Simulation summary

KAgHgS2 [C2/m] by evGW@r2SCAN → theoretical E$_{g}$ (direct) 1.174 eV
FeNi$_{6}$Pd [P$\bar{6}$m2] by PET-OMat-S (machine-learned potential) → G$_{Hill}$ 72.71 GPa, modulus of elasticity (Hill average) 192.3 GPa, C$_{11}$ 291.5 GPa, C$_{12}$ 134.7 GPa, C$_{13}$ 112.7 GPa, C$_{33}$ 321.8 GPa
Hf5TaVC3 [P3m1], at 3 GPa by vdW-DF2 → magnetic moment 0.09 Bohr magnetons per atom
CuFO [C2/m] by PBEsol+SOC (remark: doubtful: the run may have ended in a false, metastable or unconverged electronic or spin state) → magnetic moment 0.00 Bohr magnetons per atom
MnP-type SV, biaxially strained by -2.4% in the (010) plane by LAK → mean density of states in a window of roughly ±0.2 eV centred on E$_{F}$ 0.825 states/eV per atom
B19 TiPt [Pmma], -1% biaxial strain in the (100) plane by r2SCAN → mean density of states in a window of roughly ±0.2 eV centred on E$_{F}$ 0.847 states/eV per atom, Fermi velocity averaged over the Fermi surface 3.793 10⁵ m/s, energy difference ΔE with respect to the unstrained lattice 3.910 meV per atom, mean biaxial stress (tension positive) -3.790 GPa
HRbSeZn [R$\bar{3}$m] by M06 → theoretical E$_{g}$ (direct) 3.513 eV
C$_{2}$H$_{6}$Hg$_{2}$O$_{6}$S$_{2}$ [C2/c], 1.5 GPa by HSE06+D3(BJ) → theoretical E$_{g}$ (direct) 4.338 eV, harmonic mean of the directional hole effective masses 1.076 m0
BiInPb [Cm] by PBEsol → mean density of states in a window of roughly ±0.2 eV centred on E$_{F}$ 0.509 states/eV per atom
MnAuSe4 [P2/m], spins parallel by HSE12s → magnetic moment 0.66 Bohr magnetons per atom
I$_{4}$Li$_{2}$Mg [P$\bar{1}$] by PBEsol (remark: doubtful) → harmonic mean of the directional hole effective masses 0.910 m0
Bi$_{2}$GaSr [P4/mmm] by TM → mean density of states in a window of roughly ±0.2 eV centred on E$_{F}$ 0.357 states/eV per atom, Fermi velocity averaged over the Fermi surface 8.543 10⁵ m/s
Sr4ZnCdPb4O2S12 [P-4] by MACE-MPA-0 (machine-learned potential) → C$_{44}$ 14.57 GPa, polycrystalline Poisson's ratio ν (Hill average) 0.312, polycrystalline longitudinal sound velocity 3.452 km s⁻¹, transverse wave speed c$_{T}$ in a polycrystalline solid 1.803 km s⁻¹, Debye temperature from elastic constants 200.9 K
Hf$_{3}$NiPt$_{2}$Si$_{3}$ [P3m1] by r2SCAN → formation energy from the elements -1.02 eV atom⁻¹
Fr$_{2}$I$_{3}$K [P$\bar{3}$m1], P3m1-ordered, unlike-pair fraction 17% by HSE06 → volume 56.7 Å^3/atom
Ca$_{6}$Ge$_{5}$Si [C2] by SevenNet-l3i5 (machine-learned potential) → G$_{Hill}$ 24.93 GPa, modulus of elasticity (Hill average) 62.65 GPa, polycrystalline Poisson's ratio ν (Hill average) 0.257, polycrystalline longitudinal sound velocity 4.653 km s⁻¹, transverse wave speed c$_{T}$ in a polycrystalline solid 2.662 km s⁻¹, Debye temperature from elastic constants 301.8 K
TiFe5Co3 [Imm2] by EAM (force field) → lowest zone-center optical phonon frequency (negative if imaginary) 83.25 cm-1
B$_{2}$Ge$_{2}$H$_{12}$N$_{2}$ [P2$_{1}$/c] by r2SCAN+rVV10 → mean distance between the germanium site and the 2 closest atoms 1.532 angstrom
TaAsS [P4/nmm] by rMS-RPBEl → mean density of states in a window of roughly ±0.2 eV centred on E$_{F}$ 0.669 states/eV per atom
Ca2TeF2 [P-3m1], -1% biaxial strain in the (11-20) plane by AM05 → theoretical E$_{g}$ (direct) 1.745 eV
anticotunnite Li$_{2}$O, +1.5% uniaxial strain parallel to [001] by PBEsol+D3(BJ) (remark: doubtful) → harmonic mean of the directional hole effective masses 1.504 m0
M'-LuTaO4 [P2/c], -1.5% biaxial strain in the (010) plane by SCAN → harmonic mean of the directional hole effective masses 2.159 m0
CrPtF6 [P-1], no spin by SOGGA → mean density of states in a window of roughly ±0.4 eV centred on E$_{F}$ 0.969 states/eV per atom
LiS [Fm$\bar{3}$m] by r2SCAN+D3(BJ) → volume 15.3 Å^3/atom